Simulation summary

ferroelectric orthorhombic HfO<sub>2</sub>, V<sub>O</sub>–Al<sub>Hf</sub> complex, charge 0, spin 1/2, on the O site with 4 Hf at a mean 2.18 Å, about C1 symmetry, nucleus: Hf with 7 O at 2.06 to 2.25 Å, 3.75 Å from the atom with the most spin by DD-PBE0 on HSE06 geometries (remark: hardly checked against measurements for such a metal; the electron may be partly the host's own; the orbital term is left out, and may be large; the isotropic part lacks core polarization) => isotropic hyperfine coupling constant of ¹⁷⁷Hf 14.7 MHz, dipolar ¹⁷⁷Hf hyperfine coupling constant T (A∥ = a<sub>iso</sub> + 2T) 0.59 MHz